First-principles data

crystal	symmetry	functional	result
KSmO2	R-3m	r²SCAN	volume 17 Å³/atom
LiPrS2	R-3m	r²SCAN	formation energy -2.0 eV/atom